trigonal K2Pb2Ti2O7 (space group #147) | r²SCAN | mean Bader basin volume V_Bader of K 20.2 Å^3 | mean Bader basin volume V_Bader of Pb 29.8 Å^3 | mean Bader basin volume V_Bader of Ti 8.6 Å^3 | mean Bader basin volume V_Bader of O 18.2 Å^3
Ta3CrAl2C2 (space group P3m1) | r²SCAN | mean Bader basin volume V_Bader of Ta 15.0 Å^3 | mean Bader basin volume V_Bader of Cr 10.9 Å^3 | mean Bader basin volume V_Bader of Al 16.7 Å^3 | mean Bader basin volume V_Bader of C 10.7 Å^3
trigonal KScCu2P2 (space group #164) | r²SCAN | mean Bader basin volume V_Bader of K 20.9 Å^3 | mean Bader basin volume V_Bader of Sc 10.5 Å^3 | mean Bader basin volume V_Bader of Cu 15.8 Å^3 | mean Bader basin volume V_Bader of P 24.9 Å^3
tetragonal PdAuZn2 (space group #123) | r²SCAN | mean Bader basin volume V_Bader of Pd 16.9 Å^3 | mean Bader basin volume V_Bader of Au 19.7 Å^3 | mean Bader basin volume V_Bader of Zn 11.2 Å^3
monoclinic CaPbHgO4 (space group #10) | r²SCAN | mean Bader basin volume V_Bader of Ca 11.8 Å^3 | mean Bader basin volume V_Bader of Pb 14.0 Å^3 | mean Bader basin volume V_Bader of Hg 18.2 Å^3 | mean Bader basin volume V_Bader of O 13.5 Å^3
Pd2PtAg (space group R-3m) | r²SCAN | mean Bader basin volume V_Bader of Pd 15.2 Å^3 | mean Bader basin volume V_Bader of Pt 16.3 Å^3 | mean Bader basin volume V_Bader of Ag 15.3 Å^3
monoclinic Y2BrCl2 (space group #12) | r²SCAN+rVV10 | mean Bader basin volume V_Bader of Y 19.9 Å^3 | mean Bader basin volume V_Bader of Br 34.7 Å^3 | mean Bader basin volume V_Bader of Cl 27.0 Å^3
orthorhombic YRuB2 (space group #62) | r²SCAN | mean Bader basin volume V_Bader of Y 13.4 Å^3 | mean Bader basin volume V_Bader of Ru 17.4 Å^3 | mean Bader basin volume V_Bader of B 9.5 Å^3
tetragonal CaPt2Si2 (space group #139) | r²SCAN | mean Bader basin volume V_Bader of Ca 12.8 Å^3 | mean Bader basin volume V_Bader of Pt 23.0 Å^3 | mean Bader basin volume V_Bader of Si 14.1 Å^3
FeNi2 (space group Pnma) | r²SCAN | mean Bader basin volume V_Bader of Fe 10.4 Å^3 | mean Bader basin volume V_Bader of Ni 11.3 Å^3
hexagonal HfNi2As (space group #194) | r²SCAN | mean Bader basin volume V_Bader of Hf 13.0 Å^3 | mean Bader basin volume V_Bader of Ni 12.7 Å^3 | mean Bader basin volume V_Bader of As 17.4 Å^3
orthorhombic Ba2CdThTe5 (space group #36) | r²SCAN+rVV10 | mean Bader basin volume V_Bader of Ba 28.9 Å^3 | mean Bader basin volume V_Bader of Cd 23.2 Å^3 | mean Bader basin volume V_Bader of Th 24.1 Å^3 | mean Bader basin volume V_Bader of Te 45.2 Å^3